Simulation summary

| compound | space group | system | method | remark | result |
|---|---|---|---|---|---|
| baddeleyite (zirconia) | - | Si substituting for Zr (Si_Zr), q = +1, S = 1/2, approximately C1 symmetry | HSE06 | - | net spin on all the O atoms 1.03 electrons; net spin on all the Si atoms 0.00 electrons; net spin on all the Zr atoms -0.03 electrons |
| zincite (zinc oxide) | - | Zn vacancy defect (Vac_Zn), +1 charge state, S = 3/2, near-C3v symmetry | r2SCAN on HSE06 geometries | - | net spin on all the O atoms 2.75 electrons; net spin on all the Zn atoms 0.25 electrons |
| alpha-quartz silica | P3_221 | Si self-interstitial (Si_i), q = +1, S = 1/2, approximately C1 symmetry | PBEsol on HSE06 geometries | the state is in doubt | net spin on all the O atoms 0.30 electrons; net spin on all the Si atoms 0.70 electrons |